Sc2FeSi2 (C2/m) / r2SCAN+rVV10 / surface energy of the most stable facet and termination 1.47 J/m2 / electron work function for the energetically most favorable surface orientation and termination 3.21 eV
ZrCoSi (Pnma) / r2SCAN+rVV10 / surface energy of the most stable facet and termination 2.20 J/m2
RhGeTe4 (C2/m) / r2SCAN+rVV10 / surface energy of the most stable facet and termination 0.23 J/m2 / electron work function for the energetically most favorable surface orientation and termination 4.94 eV
Ca2ZnSi3 (Fmmm) / r2SCAN meta-GGA / surface energy of the most stable facet and termination 0.70 J/m2
SrAlSi (P-6m2) / r2SCAN+rVV10 / surface energy of the most stable facet and termination 0.86 J/m2 / electron work function for the energetically most favorable surface orientation and termination 3.19 eV
La11Rh4Ga9 (Cmmm) / r2SCAN meta-GGA / surface energy of the most stable facet and termination 0.68 J/m2
Sc5Re2C7 (Cmmm) / r2SCAN meta-GGA / surface energy of the most stable facet and termination 1.49 J/m2 / electron work function for the energetically most favorable surface orientation and termination 3.40 eV
Zr5Te4 (I4/m) / r2SCAN+rVV10 / surface energy of the most stable facet and termination 0.68 J/m2 / electron work function for the energetically most favorable surface orientation and termination 3.62 eV
YTiGe (I4/mmm) / r2SCAN+rVV10 / surface energy of the most stable facet and termination 1.07 J/m2 / electron work function for the energetically most favorable surface orientation and termination 2.51 eV
YRh3C (Pm-3m) / r2SCAN meta-GGA / surface energy of the most stable facet and termination 1.77 J/m2
PtGe2 (Pnnm) / r2SCAN meta-GGA / surface energy of the most stable facet and termination 0.82 J/m2 / electron work function for the energetically most favorable surface orientation and termination 4.56 eV
U2PdC2 (I4/mmm) / r2SCAN+rVV10 / surface energy of the most stable facet and termination 1.59 J/m2 / electron work function for the energetically most favorable surface orientation and termination 3.03 eV